Calculated properties

[HSE06+D3(BJ)] triclinic TeI4 (space group P-1), substitutional selenium impurity at the iodine site (Se_{I}) (1-fold site), 1-in-24 replacement (remark: doubtful): net spin magnetic moment per cell = 1 μB
[PBEsol] tetragonal WO3 (space group P-42_1m): lattice parameter a = 7.599 Å, c-axis lattice parameter = 3.866 Å
[r2SCAN] Ca2Pd4InSn, film with its surfaces parallel to the (10-10) planes, thickness of about 8 Å, with substitution of the outermost Ca by Sr (remark: doubtful): electronic DOS in a window of about ±0.2 eV centered on the Fermi energy = 0.442 states/eV per atom
[HSE06] trigonal LiTl2TiCl6 (space group P-3m1): largest single-site spin moment (m_max) = 0.861 μB